Computed values

## solid phase of Rh4F20, molecular crystal, SG P21/c, 2 f.u./primitive cell
rev-vdW-DF2 results
mean r(Rh–F): 1.903 Å
shortest intermolecular fluorine–fluorine contact distance: 2.83 Å
shortest Rh···F contact between neighbouring molecules: 3.52 Å